First-principles data

[r2SCAN+SOC] BaAgAl6 in P4/mmm: electronic DOS in a window of about ±0.2 eV centered on the Fermi energy = 0.276 states/eV per atom
[MACE-MPA-0+D3(BJ) (machine-learned potential)] Cs2KIrO6 in Fm-3m: average volume per atom = 18.6 Å³/atom
[hybrid DFT (HSE06)] TiRuGe in P-6m2 (remark: doubtful: it includes the strain energy of another functional's geometry): E_f = -0.61 eV per atom
[DFT (r2SCAN)] ordered Mg0.2Zn0.8S0.6Te0.4 in Cm: maximum zone-centre vibrational frequency of the computational cell = 344.7 cm⁻¹
[GFN1-xTB (tight binding)] In4GaP4As in I-4m2, at 0.5 GPa (remark: without LO-TO splitting): top zone-centre optical mode = 366 cm⁻¹
[hybrid DFT (HSE06)] Cs5HBr3F in Cm: computed smallest valence-to-conduction band gap at the same k-point = 4.184 eV
[DFT (PBEsol)] CrS2 in Pa-3: average volume per atom = 14.8 Å³/atom
[DFT (r2SCAN)] NiAl3 in C2/m, -1% uniaxial strain along [100]: average volume per atom = 13.8 Å³/atom